Simulation summary

intermetallic La4RhIn (space group C2/c), substitutional Hg on the In site (Hg_In), on 1 of 4 sublattice sites by r²SCAN+SOC → electronic DOS in a window of about ±0.4 eV centered on the Fermi energy 0.960 states/eV per atom
calcium zirconium vanadium oxide CaZrV2O8 (space group I-4m2) by HSE06 → volume per atom 12.5 A^3/atom
cubic Nb3Sn, substitutional Ni on the Sn site (Ni_Sn), on 1 of 8 sublattice sites by r2SCAN → substitutional energy 1.33 eV
(001) intermetallic Ti2Fe3Pt4 surface (space group C2/m), slab thickness = 15.3 Å by r2SCAN (remark: doubtful) → magnetization M 0.98 μB/atom
CmPd3 (space group Pm-3m), (111) surface, 4.7 Å film by PBEsol (remark: not the ground state) → magnetization M 1.77 μB/atom
mercury antimonide HgSb2 (space group I41/amd) by r²SCAN+SOC (remark: doubtful: it includes the strain energy of another functional's geometry) → ΔH_f 0.13 eV per atom
RhCoNiAl3 (space group P3m1), (11-20) surface, 8.2 Å film by LDA → magnetization M 0.00 μB/atom
barium titanium ruthenium oxide Ba2TiRuO6 (space group P4/mmm) by PBEsol+DMFT → largest paramagnetic-state d-shell local moment at long times 0.940 Bohr magnetons, highest instantaneous on-site magnetic moment of the d electrons 1.757 Bohr magnetons
MgLaY (space group I4mm) by PET-MAD-S 1.6 (machine-learned potential) → shear modulus (VRH average) 17.59 GPa, aggregate Young's modulus Y (VRH) 44.96 GPa, c11 46.60 GPa, c12 23.63 GPa, c13 30.28 GPa, c33 42.43 GPa
CsRb3Sc4S8 (space group R3m) by PBEsol → c44 25.85 GPa, maximum zone-centre phonon frequency ω_max of the modelled cell 325.7 cm-1, ΔH_mix relative to CsScS2 (R3m) and RbScS2 (R3m) 3.630 meV per atom, polycrystalline Poisson's ratio ν (Hill average) 0.257, longitudinal wave speed c_L in a polycrystal 5.014 km/s, aggregate shear-wave velocity V_S 2.869 km/s
intermetallic Pt3Ag2 (space group P1) by HSE06 → electronic DOS in a window of about ±0.4 eV centered on the Fermi energy 0.572 states/eV per atom
Nb2AlC MAX phase (space group P63/mmc), Au substituting for Nb, 1 in 16 by r2SCAN → electronic DOS in a window of about ±0.4 eV centered on the Fermi energy 0.366 states/eV per atom